First-principles data

With r2SCAN+rVV10//rev-vdW-DF2, we obtain for the reaction Ru(PhEt)(chd)* + O* → Ru(chd)* + cyclo[C(CH2CH3)(O)CHCHCHCHCH]* on Ru(0001) precovered with 5.0 O per nm² (1.59 nm² cell, PhEt: ethylbenzene, chd: 1,3-cyclohexadiene) (remark: the same calculation in rev-vdW-DF2 missed its lab check on clean surfaces' barriers; the clean surface's value is doubtful; only an estimate, as no saddle converged; the clean surface's cell may differ in width) a transition-state energy relative to that on the clean surface, both referenced to the gas phase of 0.97 eV.